Computed values

* [Y(OH)$_4$(H$_2$O)$_2$]- (solvent: water), distorted octahedral structure, 2S + 1 = 1: B3LYP-D4/C-PCM with no outer waters shortest yttrium–hydroxide bond length 2.171 Å, longest Y–OH bond length 2.255 Å, d(Y–OH2) 2.604 Å